| crystal | symmetry | system | method | remark | result |
|---|---|---|---|---|---|
| Mg7Ge7C2N12 | No. 2 | middle dopant pair | PBEsol | doubtful | total magnetization of the cell 0.104 μ_B; largest local spin magnetic moment μ_spin 0.020 μ_B |
| GaAs | - | neutral Ga-site vacancy, simulation box of 54 atoms | PBE+D3(BJ) | doubtful: the moment doesn't fit the electron count, so bands are partly filled on this k-mesh | total magnetization of the cell 1.293 μ_B; largest local spin magnetic moment μ_spin 0.091 μ_B |
| TiAsCl | No. 156 | neutral As-site vacancy, 27-atom supercell at +1% (0001) epitaxial strain | PBE+D3(BJ) | - | total magnetization of the cell 3 μ_B; largest local spin magnetic moment μ_spin 0.469 μ_B |
| Na4Li2MnCl8 | No. 139 | neutral Na-site vacancy, simulation box of 30 atoms | r2SCAN | - | total magnetization of the cell 9 μ_B; largest local spin magnetic moment μ_spin 4.052 μ_B |
| GeS | - | As-for-S substitution in a sheet, site fraction 1/16 | HSE06 | doubtful | total magnetization of the cell 1 μ_B |
| Cu6Hg3As4S12 | No. 146 | neutral As-site vacancy (site 2 of 2), simulation box of 25 atoms | LDA | doubtful | total magnetization of the cell 0.000 μ_B; largest local spin magnetic moment μ_spin 0.000 μ_B |
| AlGa2P2As | No. 44 | O-for-P substitution (next to 2 Al and 2 Ga), site fraction 1/10 | PBE | doubtful: the moment doesn't fit the electron count, so bands are partly filled on this k-mesh | total magnetization of the cell 0.704 μ_B; largest local spin magnetic moment μ_spin 0.044 μ_B |
| Hf2N2O | No. 12 | neutral Hf-site vacancy (next to 4 N and 3 O), simulation box of 30 atoms | PBE | - | total magnetization of the cell 2 μ_B; largest local spin magnetic moment μ_spin 0.624 μ_B |
| 4H-ZnS | No. 186 | neutral H interstitial, simulation box of 32 atoms | AM05 | doubtful: the moment doesn't fit the electron count, so bands are partly filled on this k-mesh | total magnetization of the cell 0.890 μ_B; largest local spin magnetic moment μ_spin 0.192 μ_B |
| RbO3Cl | No. 160 | Sr-for-Rb substitution, doped with 25% strontium | MS2 | - | total magnetization of the cell 1 μ_B; largest local spin magnetic moment μ_spin 0.079 μ_B |
| Cd5STe4 | Cm | As substituting for Te (site 2 of 4), 1 in 12 | WC | doubtful | total magnetization of the cell 0.012 μ_B; largest local spin magnetic moment μ_spin 0.002 μ_B |
| Bi2Se3 | No. 62 | Cr-for-Bi substitution (site 1 of 2), doped with 6.25% chromium | LDA | - | total magnetization of the cell 3 μ_B; largest local spin magnetic moment μ_spin 2.982 μ_B |
| InGaAlAs3 | No. 44 | neutral As-site vacancy (next to 2 Al and 2 In), simulation box of 30 atoms | PBE+D3 | doubtful: the moment doesn't fit the electron count, so bands are partly filled on this k-mesh | total magnetization of the cell 0.657 μ_B; largest local spin magnetic moment μ_spin 0.130 μ_B |
| rutile TiO2 | - | neutral Ti-site vacancy, simulation box of 24 atoms | PBEsol | doubtful: the moment doesn't fit the electron count, so bands are partly filled on this k-mesh | total magnetization of the cell 3.753 μ_B; largest local spin magnetic moment μ_spin 0.665 μ_B |
| Li2AgNbS4 | P-42m | Br substituting for S, 6.25% Br | PBEsol | - | total magnetization of the cell 0.998 μ_B; largest local spin magnetic moment μ_spin 0.422 μ_B |
| alpha-PbO2-type GeO2 | No. 60 | N-for-O substitution, site fraction 1/16 | LDA | - | total magnetization of the cell 1 μ_B; largest local spin magnetic moment μ_spin 0.297 μ_B |
| InGa2AlSb4 | Pm | Pb substituting for In, 1 in 4 | HSE06+D3(BJ) | doubtful | total magnetization of the cell 1 μ_B |
| HfZrS3Se | P3m1 | P substituting for S (site 1 of 3), 1 in 12 | PBE+D3(BJ) | doubtful | total magnetization of the cell 0.203 μ_B; largest local spin magnetic moment μ_spin 0.027 μ_B |
| MgO | No. 139 | P-for-O substitution, doped at 1 in 27, biaxially strained by +0.8% in the (001) plane | PBEsol | - | total magnetization of the cell 1 μ_B; largest local spin magnetic moment μ_spin 0.316 μ_B |
| YLuSe2F2 | No. 166 | Hf-for-Lu substitution, site fraction 1/4 | PBEsol | doubtful | total magnetization of the cell 0.098 μ_B; largest local spin magnetic moment μ_spin 0.037 μ_B |
| Be3CuO4 | No. 38 | Cl-for-O substitution (next to 4 Be), site fraction 1/16 | HSE06 | - | total magnetization of the cell 3 μ_B; largest local spin magnetic moment μ_spin 0.656 μ_B |
| modified spinel Mg2SiO4 | - | neutral Mg-site vacancy (site 2 of 3), simulation box of 28 atoms | PBE | - | total magnetization of the cell 2 μ_B; largest local spin magnetic moment μ_spin 0.673 μ_B |
| BaTiO3 | No. 25 | C-for-O substitution (site 1 of 3), +1.5% equibiaxial strain parallel to (100), C doping level 16.7% | PBE | doubtful: the moment doesn't fit the electron count, so bands are partly filled on this k-mesh | total magnetization of the cell 1.775 μ_B; largest local spin magnetic moment μ_spin 0.417 μ_B |
| CdZnO2 | No. 156 | N-for-O substitution (site 2 of 8), doped with 4.17% nitrogen | PBEsol | doubtful: the moment doesn't fit the electron count, so bands are partly filled on this k-mesh | total magnetization of the cell 0.879 μ_B; largest local spin magnetic moment μ_spin 0.260 μ_B |
| InGaAs2 | No. 156 | Sn-for-As substitution (next to 1 Ga and 3 In), site fraction 1/18 | PBE | doubtful | total magnetization of the cell 0.500 μ_B; largest local spin magnetic moment μ_spin 0.057 μ_B |
| 2H-MoSe2 | No. 194 | Fe-for-Mo substitution, site fraction 1/8 | PBE+D3(BJ) | - | total magnetization of the cell 2.002 μ_B; largest local spin magnetic moment μ_spin 1.911 μ_B |
| wurtzite MgTe | - | neutral Mg-site vacancy, simulation box of 36 atoms | SCAN | doubtful | total magnetization of the cell 2 μ_B |
| CdZnSSe | P3m1 | Sb substituting for Se (next to 1 Cd and 3 Zn), 1 in 8 | HSE06+D3(BJ) | doubtful | total magnetization of the cell 0.000 μ_B; largest local spin magnetic moment μ_spin 0.000 μ_B |
| zinc blende SiC | - | Sb-for-Si substitution, site fraction 1/27 | PW91 | doubtful | total magnetization of the cell 0.109 μ_B; largest local spin magnetic moment μ_spin 0.004 μ_B |
| ScYSi2O7 | No. 5 | neutral Li interstitial, simulation box of 33 atoms | r2SCAN+D3(BJ) | - | total magnetization of the cell 1 μ_B; largest local spin magnetic moment μ_spin 0.357 μ_B |
| ScZnInO4 | No. 74 | neutral In-site vacancy, simulation box of 28 atoms | PBE | - | total magnetization of the cell 3 μ_B; largest local spin magnetic moment μ_spin 0.356 μ_B |
| Ga3Al2N5 | No. 119 | Zn-for-Al substitution, doped with 25% zinc | r2SCAN | - | total magnetization of the cell 0.987 μ_B; largest local spin magnetic moment μ_spin 0.136 μ_B |